At the LAK on r²SCAN geometries level, a Ga atom (bonded to 4 O; to 5 O without the defect; 3.73 Å from the defect) at an O vacancy with one H 3.9 Å away (charge +1; as H on metal; the missing O was bonded to 3 Ga; the metals nearest to the vacant site are Ga at 1.8 Å, Ga at 2.1 Å, Ga at 2.4 Å, Ga at 2.9 Å and Ga at 3.2 Å) in amorphous gallium zinc oxide with an atomic Ga:Zn ratio of 5:1 (remark: such values missed their lab check; a learned potential made the glass) shows a C_Q(⁷¹Ga) of 15.7 MHz.